At the rev-vdW-DF2 level, SiH<sub>2</sub>* → SiH* + H* on the Sc/Si-terminated ScSi(010) surface (lattice constants c < a < b) (remark: not checked against measurements; the program warned about an electronic state) shows a reaction energy (each species adsorbed separately) of -0.46 eV.

According to rev-vdW-DF2//r²SCAN+rVV10, the etch step *AgBr + *Br → AgBr2(g) (the Ag is an adatom, and takes Br from the terrace) on Ag(111) with 3.5×10¹⁴ Br/cm² on its terrace (1.15 nm² cell) (remark: not checked against measurements; another form of the site takes a further ligand with no barrier; its electronic state is in doubt; the open-shell product is less sure) has a reaction energy (to the separated products) of 2.89 eV.

At the RPBE//rev-vdW-DF2 level, the reaction Mo(N(CH3)2)4* + H* → Mo(N(CH3)2)3* + HN(CH3)2* on Mo(110) (remark: this method puts whole depositions too far uphill) shows a reaction energy (each species adsorbed separately) of -1.62 eV.

According to rev-vdW-DF2//r²SCAN+rVV10, the reaction SiH3Cl(g) → SiH2Cl* + H* (dissociative adsorption; SiH2Cl goes to the Ge atom and H to the Si atom) at neighbouring atoms of two dimers in one row (bare Si and bare Ge) on 2×1-reconstructed clean Si(001) (2.36 nm² cell) (remark: not checked against measurements; a state with two lone dangling bonds may have a lower, spin-polarized form) has a reaction energy (from the separated reactants to the product) of -1.39 eV.

At the rev-vdW-DF2 on r²SCAN+rVV10 geometries level, the reaction Si-CH3 + NH3 → Si-NH2 + CH4 of one molecule with one Si-CH3 bond in OSG (SiCOH) with one methyl group per three Si atoms (modeled as Si<sub>30</sub>C<sub>10</sub>O<sub>55</sub>H<sub>30</sub>) (at one 1.83 Å bond picked for a low product, with the attacked Si bonded to 3 O and 1 C, and the leaving C to 3 H and 1 Si at angles of 109°, 112° and 113° to the bond) (remark: the same calculation in r2SCAN+rVV10 missed its lab check on reaction energies; the glass is a bond-switching model) shows a reaction energy (from the free gas and the empty glass, with the by-product removed to the gas, negative if favourable) of -0.80 eV.

At the rev-vdW-DF2 level, CH<sub>2</sub>C(a) → CHC(a) + H(a) on the Ru(0001) facet (remark: not checked against measurements) shows a reaction energy (each species adsorbed separately) of -0.10 eV.

According to r²SCAN+rVV10, the reaction RuO4 → RuO3* + O* at a full inhibitor layer of ethanol (bound by EtOH → C2H5O* + ½ H2; 6.7 per nm²) on bare TiN(100) (1.78 nm² cell) (remark: not checked against measurements; a surface atom is drawn up, over an unknown barrier) has a reaction energy (from the separated reactants to the adsorbed products) of -3.78 eV.

At the rev-vdW-DF2//r²SCAN+rVV10 level, the reaction HfCp2Me2 → Hf(C5H5)Me2* + C5H5* (HfCp2Me2 = bis(cyclopentadienyl)dimethylhafnium) on clean (001) surface of C54-type TiSi<sub>2</sub> (1.57 nm² cell) (remark: not checked against measurements; other bonds change too; the slab has a lower form) shows a reaction energy (from the separated reactants to the adsorbed products) of -2.47 eV.

At the RPBE//rev-vdW-DF2 level, CH<sub>3</sub>CH* → CH<sub>3</sub>C* + H* on the Si-terminated (10-11) surface of hexagonal MoSi<sub>2</sub> (remark: not checked against measurements) shows a reaction energy (each species adsorbed separately) of 0.48 eV.

According to rev-vdW-DF2//r²SCAN+rVV10, the reaction SiMe3(OMe) → C4H11OSi* + H* (by C-H scission; SiMe3(OMe) = methoxytrimethylsilane) on clean Cu(111) surface (0.88 nm² cell) (remark: not checked against measurements) has a reaction energy (from the separated reactants to the adsorbed products) of 0.13 eV.

At the rev-vdW-DF2 level, the elementary step *PF → *F + *P on Rh(111) (remark: not checked against measurements) shows a reaction energy (each species adsorbed separately) of 0.52 eV.

According to RPBE//r²SCAN+rVV10, the etch step (*Si)GeHCl2 → *SiCl + GeHCl(g) (GeHCl leaving) on H-terminated Si(111) with one H per top-layer Si atom (1.15 nm² cell) (remark: r2SCAN+rVV10 missed its lab check on desorption) has a reaction energy (to the separated products) of 0.68 eV and a desorption energy of the gaseous product of -0.13 eV.

According to rev-vdW-DF2 on r²SCAN+rVV10 geometries, the reaction Ge-O + H2 → Ge-H + H-O of one molecule with one Ge-O bond in a-GeO<sub>2</sub> (at one 1.74 Å bond picked as typical, with the attacked Ge bonded to 4 O, and the leaving O to 2 Ge at an angle of 126° to the bond) (remark: the same calculation in r2SCAN+rVV10 missed its lab check on reaction energies; a learned potential made the glass; reducing the cations instead may be far more favourable) has a reaction energy (from the free gas and the empty glass, negative if favourable) of 0.36 eV.

At the r²SCAN+rVV10//rev-vdW-DF2 level, the reaction Ti(N(CH3)2)2Cl* → Ti(N(CH3)2)2* + Cl* on Al-terminated Al3Ti(110) (remark: this method puts whole depositions too far uphill; may include the slab's own magnetism) shows a reaction energy (each species adsorbed separately) of 0.32 eV.

According to optB88-vdW//r²SCAN+rVV10, the reaction [C2H3O2]* + MoF6 → F* + [C2H3O2]MoF5 at a full inhibitor layer of acetic acid (bound by AcOH + NH2* → C2H3O2* + NH3; 4.3 per nm²), less one molecule per cell, on a-Si<sub>3</sub>N<sub>4</sub> with an areal density of 4.3 per nm² for NH<sub>2</sub> and 4.3 per nm² for NH (1.16 nm² cell) (remark: not checked against measurements; its edge-sharing tetrahedra may be unusually reactive; one patch of a glass that a learned potential made; the slab has a lower form) has a reaction energy (from the separated reactants to the separated products) of 0.00 eV.

At the optB88-vdW//rev-vdW-DF2 level, N<sub>2</sub>H<sub>4</sub>* → NH<sub>2</sub>NH* + H* on Ir(111) precovered with 7.8 NH/nm² (1.03 nm² cell) (remark: not checked against measurements; the layer rearranges into a higher form than its reference, and a lower one may exist) shows a reaction energy (each species adsorbed separately) of 0.03 eV.

According to rev-vdW-DF2, the decomposition SiClF<sub>2</sub>* → SiClF* + F* over Si-terminated PtSi(011), indexed with b < a < c (remark: not checked against measurements) has a reaction energy (each species adsorbed separately) of -0.20 eV.

According to rev-vdW-DF2, the reaction C2H2* → 2 CH* on Si-terminated TiSi(210) (axes b < c < a) (remark: not checked against measurements) has a reaction energy (each species adsorbed separately) of 0.45 eV.

According to r²SCAN+rVV10, the reaction Hf-O + HCl → Hf-Cl + H-O of one molecule with one Hf-O bond in a-HfO<sub>2</sub> (at one 2.12 Å bond picked as typical, with the attacked Hf bonded to 7 O, and the leaving O to 4 Hf at angles of 97°, 103° and 104° to the bond) (remark: this method missed its lab check on reaction energies; a learned potential made the glass; other bonds change too; the search is unsure in glasses with a metal; the molecule falls apart with no barrier; the attacked bond doesn't fully break; includes a lasting rearrangement of the glass) has a reaction energy (from the free gas and the empty glass, negative if favourable) of 1.85 eV.

At the RPBE//rev-vdW-DF2 level, Al(CH<sub>3</sub>)ClF* → AlClF* + CH<sub>3</sub>* on Al/Ir-terminated IrAl(110) (remark: this method puts whole depositions too far uphill) shows a reaction energy (each species adsorbed separately) of -0.18 eV.

At the rev-vdW-DF2//r²SCAN+rVV10 level, the etch step *NH2 + *NH → *N + NH3(g) (NH3 forming from NH2 and a neighbouring NH; once the site has reacted with 3 HCl) on unpassivated GaN(10-10) surface (0.99 nm² cell) (remark: not checked against measurements; the initial surface may have a lower form) shows a reaction energy (to the separated products) of 3.75 eV and a reaction energy (to the adsorbed products, before desorption) of 2.44 eV.

According to r²SCAN+rVV10//rev-vdW-DF2, surface decomposition of MoI<sub>3</sub>* to MoI<sub>2</sub>* + I* on the Si termination of Mo<sub>3</sub>Si(110) (remark: this method puts whole depositions too far uphill) has a reaction energy (each species adsorbed separately) of 0.13 eV.

According to rev-vdW-DF2, the dissociation of adsorbed Al(CH<sub>3</sub>)<sub>2</sub>Cl<sub>2</sub> into adsorbed Al(CH<sub>3</sub>)<sub>2</sub>Cl and Cl on the Al/Ni-terminated NiAl(110) surface (remark: this method puts whole depositions too far uphill) has a reaction energy (each species adsorbed separately) of -0.06 eV.

At the HSE06-D3(BJ)//r²SCAN+rVV10 level, the reaction O-H* + Hf(NMe2)4 → O-Hf(NMe2)3* + HNMe2 (Hf(NMe2)4 = tetrakis(dimethylamido)hafnium) at a full inhibitor layer of butanethiol (bound by BuSH → C4H9S* + H*; 0.7 per nm²) on dried amorphous SiO<sub>2</sub> with 1.4 × 10¹⁴ free OH/cm² and strained, exposed surface Si (1.45 nm² cell) (remark: not checked against measurements; one patch of a glass that a learned potential made; the slab has a lower form) shows a reaction energy (from the separated reactants to the adsorbed products) of -2.27 eV and a reaction energy (from the separated reactants to the separated products) of -1.69 eV.